First-principles data

CH₃CH(CH₃)NH₂ on Al-terminated NiAl(100) | RPBE//rev-vdW-DF2 (remark: the same calculation in rev-vdW-DF2 missed its lab check on binding energies) | harmonic ΔG_ads at 200 °C, 10 Pa 0.47 eV | harmonic ΔG_ads at 300 °C, 10 Pa 0.73 eV | harmonic ΔG_ads at 400 °C, 10 Pa 0.98 eV
cyclo[CH₂CH₂CH₂CHCH] adsorbate on the Al-terminated (101̄1) surface of Ni₂Al₃ | RPBE//rev-vdW-DF2 (remark: the same calculation in rev-vdW-DF2 missed its lab check on binding energies) | harmonic ΔG_ads at 200 °C, 10 Pa 0.54 eV | harmonic ΔG_ads at 300 °C, 10 Pa 0.81 eV | harmonic ΔG_ads at 400 °C, 10 Pa 1.08 eV
CH₃OH on Rh(100) | r2SCAN+rVV10//rev-vdW-DF2 (remark: the same calculation in rev-vdW-DF2 missed its lab check on binding energies) | harmonic ΔG_ads at 200 °C, 10 Pa 0.33 eV | harmonic ΔG_ads at 300 °C, 10 Pa 0.55 eV | harmonic ΔG_ads at 400 °C, 10 Pa 0.77 eV